{"formula": "YIn3N4", "sg": "#221", "case": "In(Y)⁰ defect, 32-atom supercell, referenced to the pure elements", "xc": "MACE-MPA-0 (machine-learned potential)", "formation energy [eV]": 3.62}
{"formula": "GaAlO3", "sg": "#155", "case": "Vac(Ga)⁰ defect, 40-atom supercell, referenced to the pure elements", "xc": "PBE+D3", "remark": "doubtful: it includes the strain energy of another functional's geometry", "formation energy [eV]": 8.65}
{"formula": "TaW2MoSe8", "sg": "#25", "case": "Vac(W)⁰ defect (site 2 of 2), 24-atom supercell, referenced to the pure elements", "xc": "PBE+D3(BJ)", "formation energy [eV]": 4.85}
{"formula": "NaLiI6O16", "sg": "#81", "case": "Vac(O)⁰ defect (site 2 of 4), 24-atom supercell, referenced to the pure elements", "xc": "DFT (r2SCAN)", "remark": "doubtful: it includes the strain energy of another functional's geometry", "formation energy [eV]": 1.67}
{"formula": "GeSi2N4", "sg": "P21/m", "case": "neutral N vacancy (site 3 of 4), 28-atom cell, from the pure elements", "xc": "DFT-PBE", "remark": "doubtful: it includes the strain energy of another functional's geometry", "formation energy [eV]": 5.05}
{"formula": "Pt3Au", "sg": "#15", "case": "Pt(Au)⁰ defect, 32-site supercell, μ_Pt at the Pt-rich limit", "xc": "PET-OMAD-S (machine-learned potential)", "formation energy [eV]": 0.10}
{"formula": "Al5N2PAs2", "sg": "R3m", "case": "neutral Al vacancy (site 5 of 5), 30-atom cell, from the pure elements", "xc": "PET-OMat-S (machine-learned potential)", "formation energy [eV]": 2.53}
{"formula": "ordered Sn0.1Si0.9", "sg": "#8", "case": "Sn(Si)⁰ defect (site 6 of 9), 30-site supercell, μ_Si at the Si-rich limit", "xc": "DFT (LDA)", "remark": "doubtful: it includes the strain energy of another functional's geometry", "formation energy [eV]": -0.47}
{"formula": "B2 AuZn", "sg": "#221", "case": "Vac(Au)⁰ defect, 32-site supercell, μ_Zn at the Zn-rich limit", "xc": "DFT (r2SCAN)", "formation energy [eV]": 0.04}
{"formula": "GaAlPSb", "sg": "Pmm2", "case": "neutral P-on-Ga antisite, 32-atom cell, from the pure elements", "xc": "PET-OMat-S (machine-learned potential)", "formation energy [eV]": 1.67}
{"formula": "Ti3Ta3C4N2", "sg": "#99", "case": "Vac(N)⁰ defect (next to 2 Ta and 4 Ti), 48-atom supercell, referenced to the pure elements", "xc": "DFT (LDA)", "remark": "doubtful: it includes the strain energy of another functional's geometry", "formation energy [eV]": 3.29}
{"formula": "WMoS2Se2", "sg": "#8", "case": "S(W)⁰ defect, 36-atom supercell, referenced to the pure elements", "xc": "r2SCAN+rVV10", "remark": "doubtful: it includes the strain energy of another functional's geometry", "formation energy [eV]": 6.30}
{"formula": "CdMgSSe", "sg": "#160", "case": "S(Se)⁰ defect, 28-atom supercell, referenced to the pure elements", "xc": "DFT (LDA)", "remark": "doubtful", "formation energy [eV]": -0.39}
{"formula": "Co2AlPb2", "sg": "P-3m1", "case": "neutral Co vacancy, 30-atom cell, from the pure elements", "xc": "PET-OMat-S (machine-learned potential)", "remark": "doubtful: it relaxed to a cell whose proportions differ from the given one's by over 8%", "formation energy [eV]": -0.12}
{"formula": "LiAuI4", "sg": "#14", "case": "Li(Au)⁰ defect, 24-atom supercell, referenced to the pure elements", "xc": "r2SCAN+D4", "remark": "doubtful: it includes the strain energy of another functional's geometry", "formation energy [eV]": -1.39}
{"formula": "B4 magnesium oxide", "case": "Vac(Mg)⁰ defect, 48-site supercell, μ_O at the O-rich limit", "xc": "DFT-PBE", "formation energy [eV]": 3.29}
{"formula": "CdHg2SeTe2", "sg": "#156", "case": "Hg(i)⁰ defect, 24-atom supercell, referenced to the pure elements", "xc": "PET-OMat-S (machine-learned potential)", "formation energy [eV]": 1.14}
{"formula": "chalcopyrite ZnGeAs2", "sg": "I-42d", "case": "neutral Ge vacancy, 32-atom cell, from the pure elements", "xc": "AM05", "remark": "doubtful: it includes the strain energy of another functional's geometry", "formation energy [eV]": 2.68}
{"formula": "ordered AlAs0.875Sb0.125", "sg": "#6", "case": "Al(As)⁰ defect (site 6 of 7), 32-atom supercell, referenced to the pure elements", "xc": "DFT (r2SCAN)", "formation energy [eV]": 4.06}
{"formula": "HfTiCo2Sb2", "sg": "#160", "case": "Hf(Sb)⁰ defect (4-fold site), 24-atom supercell, referenced to the pure elements", "xc": "SevenNet-0 (machine-learned potential)", "formation energy [eV]": 1.59}
{"formula": "Sn2S3Se", "sg": "Imm2", "case": "neutral S-on-Se antisite, 24-atom cell, from the pure elements", "xc": "PET-MAD-S 1.6+D3(BJ) (machine-learned potential)", "formation energy [eV]": -0.26}
{"formula": "SnSi4C5", "sg": "R3m", "case": "neutral C vacancy (site 2 of 5), 40-atom cell, from the pure elements", "xc": "PET-OMat-S+D3(BJ) (machine-learned potential)", "formation energy [eV]": -0.50}
{"formula": "HfTiC2", "sg": "P4/mmm", "case": "neutral Ti-on-Hf antisite, 32-atom cell, from the pure elements", "xc": "DFT-PBEsol", "formation energy [eV]": 0.19}
{"formula": "B2NP", "sg": "#156", "case": "P(B)⁰ defect (3-fold site), 36-atom supercell, referenced to the pure elements", "xc": "DFT-PBE", "formation energy [eV]": 2.65}